Simulation summary

Compound & Symmetry & System & Method & Remark & Surface energy [J/m²] \\
\hline
(010)-oriented LiPoO₂Br surface & P2₁/m, monoclinic & 8.2 Å slab & r2SCAN & - & 0.41 \\
(101̄0)-oriented Mg₄IrRh₃ surface & R3̄m, rhombohedral & 6.3 Å slab & HSE06 & doubtful: it includes the strain energy of another functional's geometry & 2.02 \\
Nb8Ru & I4/mmm & (101) surface, 9.2 Å film & GAM & doubtful: it includes the strain energy of another functional's geometry & 3.10 \\
(101)-oriented MgHf₂Ir₃ surface & P4/mmm, tetragonal & 12.0 Å slab & MS0 & doubtful: it includes the strain energy of another functional's geometry & 2.51 \\
In4PAs3 & Pmn21 & (100) surface, 8.5 Å film & PET-MAD-S 1.6 (machine-learned potential) & - & 0.60 \\
(101)-oriented Zr₄PtSi surface & P4/mcc, tetragonal & 6.2 Å slab & r2SCAN & - & 1.90 \\
(110)-oriented Au₂AgZn surface & P4/mmm, tetragonal & 4.2 Å slab & HSE12s & doubtful: it includes the strain energy of another functional's geometry & 0.82 \\
Ta2MoSi2 & P4/mbm & (100) surface, 13.1 Å film & HSE06 & doubtful: it includes the strain energy of another functional's geometry & 2.60 \\
bismuth orthoborate (BiBO₃) & P2₁/c, monoclinic & (001)-oriented surface, 7.9 Å slab & PBEsol+D3(BJ) & doubtful: it includes the strain energy of another functional's geometry & 0.93 \\
(112̄0)-oriented WC-type ZrSe surface & P6̄m2, hexagonal & 21.2 Å slab & PBEsol & - & 1.69 \\
(110)-oriented pyrite-type plumbic oxide surface & Pa3̄, cubic & 3.8 Å slab & HSE12s & doubtful: it includes the strain energy of another functional's geometry & 0.74 \\
(110)-oriented ScHfIr₂ surface & P4/mmm, tetragonal & 4.4 Å slab & r2SCAN+SOC & doubtful: it includes the strain energy of another functional's geometry & 1.87 \\
(101̄1)-oriented Ti₄Mo₃ surface & R3̄m, rhombohedral & 11.3 Å slab & SevenNet-l3i5 (machine-learned potential) & - & 1.92 \\
(010)-oriented Ag₂HgGeSSe₃ surface & Cm, monoclinic & 8.3 Å slab & PBEsol & - & 0.32 \\
(110)-oriented Nb₂VAu surface & P4/mmm, tetragonal & 6.8 Å slab & r2SCAN+SOC & - & 1.98 \\
(101̄0)-oriented Ca₂LaGa₆ surface & P6/mmm, hexagonal & 6.4 Å slab & HSEsol & doubtful: it includes the strain energy of another functional's geometry & 1.22 \\
(100)-oriented Fr₂WOCl₅ surface & I4mm, tetragonal & 10.7 Å slab & r2SCAN+rVV10 & - & 0.20 \\
(101̄0)-oriented Ti₆Pb₂O surface & P3̄m1, trigonal & 5.1 Å slab & vdW-DF2 & doubtful: it includes the strain energy of another functional's geometry & 0.91 \\
(110)-oriented WCo₂Al surface & P4/mmm, tetragonal & 5.7 Å slab & WC & doubtful: it includes the strain energy of another functional's geometry & 2.99 \\
(100)-oriented SrCu₂SiS₄ surface & I4̄2m, tetragonal & 15.3 Å slab & PBEsol & - & 0.42 \\
(001)-oriented Fe₂Ni surface & Cmcm, orthorhombic & 3.4 Å slab & PET-OMat-S (machine-learned potential) & - & 2.31 \\
(010)-oriented ordered Pb₂CdS₁.₅Se₁.₅ surface & C2/m, monoclinic & 12.4 Å slab & MS1 & doubtful: it includes the strain energy of another functional's geometry & 0.26 \\
(010)-oriented ordered Hg₀.₅Zn₀.₅S₀.₇₅Se₀.₂₅ surface & Cm, monoclinic & 4.0 Å slab & SevenNet-0 (machine-learned potential) & - & 0.14 \\
Sc2ZrPd & P4/mmm & (110) surface, 11.6 Å film & TM & doubtful: it includes the strain energy of another functional's geometry & 1.56 \\